DFT results

Task: estimate the HSE06 result for Au substituting for Mg in trirutile MgBi2O6 (site fraction 1/4) (remark: doubtful: it includes the strain energy of another functional's geometry).
Answer: substitutional energy 7.66 eV

Q: What does HSE12s give for the (11-20) surface of NiB4 in R-3m (8.7 Å thick)?
A: The E_vac − EF is 5.23 eV.

Q: What does r2SCAN give for ZnIr2Sn2 in P-3m1?
A: The DOS within ~0.2 eV of EF is 0.359 states/eV per atom.

Q: What does MACE-MPA-0 (machine-learned potential) give for ordered LaInZnTe0.5Se2.5 in Pm?
A: The transverse wave speed cT in a polycrystalline solid is 1.573 km/s and the Debye temperature ΘD from the average sound velocity is 163.0 K.

Task: estimate the r2SCAN+D4 result for a neutral vacancy on the S sublattice (site 3 of 7) in Mg2Zn5S7 in R3m (relative to the pure elements, supercell of 42 atoms) (remark: doubtful: it includes the strain energy of another functional's geometry).
Answer: formation enthalpy 4.58 eV

Task: estimate the MACE-MPA-0 (machine-learned potential) result for ordered Fe2CoSi0.25Ge0.75 in P-43m.
Answer: mean atomic volume 11.7 Å^3/atom

Q: What does PBEsol give for the (100) surface of Fe4Pt2Pd2Ni in C2/m (21.5 Å thick)?
A: The DOS within ~0.2 eV of EF is 0.854 states/eV per atom, the spin polarization ratio near the Fermi energy is -57.79 % and the largest atomic spin magnetic moment is 3.061 Bohr magnetons.

Q: What does HSE06+D3(BJ) give for HfTiNbTe6 in Cm?
A: The calculated VBM–CBM gap is 0.00 eV.

Q: What does r2SCAN give for RuCoPbO6 in P312?
A: The mean atomic volume is 12.0 Å^3/atom.

Q: What does PBEsol give for the (010) surface of Mg8Ag2In in Imm2 (14.2 Å film)?
A: The specific surface energy is 0.81 J/m^2.

Task: estimate the r2SCAN result for B substituting for Cu in Sr2CuO3 (distrontium cuprate) in Immm (site fraction 1/5).
Answer: mean dopant-site bond length (CN = 4) 1.775 Å and change in average atomic volume 1.222 %

Task: estimate the PBEsol result for the (100) surface of YFeF6 in C2/m (7.9 Å film).
Answer: E_vac − EF 7.82 eV

Task: estimate the PET-OMat-S (machine-learned potential) result for the (100) surface of TaW4Mo4 in I4/mmm (14.2 Å thick).
Answer: specific surface energy 3.51 J/m^2

Task: estimate the r2SCAN+SOC result for a neutral vacancy on the Mo sublattice (site 2 of 3) in ordered W0.125Mo0.875 in R-3m (calculated in a cell of 32 atoms) (remark: doubtful).
Answer: DOS within ~0.4 eV of EF 0.557 states/eV per atom

Task: estimate the PBEsol+DMFT result for the (110) surface of RuFe2Al3 in P4/mmm (4.1 Å thick).
Answer: calculated VBM–CBM gap 0.00 eV

Task: estimate the PBEsol result for Mn substituting for Al in Pt2CuAl in P4/mmm (1 in 8).
Answer: DOS within ~0.4 eV of EF 0.243 states/eV per atom, spin polarization ratio near the Fermi energy 8.77 %, cell spin magnetic moment 4.447 Bohr magnetons and largest atomic spin magnetic moment 3.815 Bohr magnetons

Task: estimate the HSE06 result for D019 WCo3 in P63/mmc.
Answer: DOS within ~0.4 eV of EF 0.354 states/eV per atom, spin polarization ratio near the Fermi energy 12.44 % and largest atomic spin magnetic moment 1.190 Bohr magnetons

Task: estimate the rev-vdW-DF2 result for SrCd12C13N26 in R-3.
Answer: calculated max. energy gap near EF 2.337 eV and calculated energy of the lowest unoccupied state relative to the highest occupied state 2.337 eV

Task: estimate the OFR2 result for ordered Zr1.5Ti0.5MoN3 in C2/m.
Answer: DOS within ~0.4 eV of EF 0.414 states/eV per atom

Q: What does r2SCAN give for Ga substituting for Zn in YZnGe in P63/mmc (site fraction 1/12)?
A: The a-axis length is 4.185 Å, the lattice constant c is 15.95 Å, the mean dopant-site bond length (CN = 3) is 2.488 Å and the change in average atomic volume is 0.118 %.

Task: estimate the PBEsol result for Cs2NaVCl6 in Fm-3m.
Answer: DOS within ~0.4 eV of EF 0.409 states/eV per atom, spin polarization ratio near the Fermi energy 100 % and largest atomic spin magnetic moment 1.772 Bohr magnetons

Q: What does HISS give for Zn substituting for Al (next to 4 Co and 4 Ti) in TiTaCo2Al4 in P4mm (25% Zn doping)?
A: The DOS within ~0.4 eV of EF is 0.426 states/eV per atom.

Q: What does r2SCAN+rVV10 give for the (010) surface of TaNb2Mo3 in Cmmm (9.2 Å thick)?
A: The E_vac − EF is 4.71 eV.

Q: What does PBEsol give for Hf2CuGa in Fm-3m?
A: The mean atomic volume is 17.0 Å^3/atom.

Task: estimate the r2SCAN result for HfPt2Si2 in I4/mmm.
Answer: DOS within ~0.4 eV of EF 0.491 states/eV per atom

Q: What does PET-OMAD-S (machine-learned potential) give for the (100) surface of W2B3 in Imm2 (6.1 Å thick)?
A: The specific surface energy is 3.47 J/m^2.

Task: estimate the SevenNet-0 (machine-learned potential) result for MoAlSb in I4mm.
Answer: ΔHf -0.11 eV atom⁻¹

Q: What does PET-OMat-S (machine-learned potential) give for Fe2Pd2NiPt5 in P1?
A: The mean atomic volume is 14.5 Å^3/atom.

Q: What does PET-OMat-S (machine-learned potential) give for Zr substituting for Ti in Ti2In in I4/mmm (site fraction 1/18)?
A: The substitutional energy is 0.15 eV.

Q: What does PET-OMat-S (machine-learned potential) give for a neutral H interstitial in Ag2Zn7 in P-31m (27-atom cell, Zn-rich)?
A: The formation enthalpy is 0.70 eV.

Q: What does HSE12s give for the (101) surface of Co2CuAl3 in P4/mmm (5.4 Å thick)?
A: The spin polarization ratio near the Fermi energy is 18.79 % and the largest atomic spin magnetic moment is 1.893 Bohr magnetons.

Q: What does PBEsol give for a (100) film of Ti2Nb3Ru5 (about 13 Å thick ({211} on the underlying cubic axes))?
A: The E_vac − EF is 4.13 eV.